DFT results

HISS gives tetragonal CrZnAl2 (I-4m2) (with the lattice vectors of WZnAl2) a calculated E_gap of 0.0 eV.

MACE-MPA-0 (machine-learned potential) predicts that MnIr5 (Cmmm) has a bulk modulus B0 of 325 GPa.

HISS gives tetragonal TaVSn2 (I4mm) (under 2 GPa pressure) a near-Fermi-level density of states (DOS, window half-width ≈ 0.2 eV) of 0.404 states/eV per atom and an average Fermi velocity of 3.152 10⁵ m/s.

PBEsol gives rhombohedral CsInO2 (R3m) (remark: without LO-TO splitting) a highest Γ-point phonon frequency of 445 cm^-1.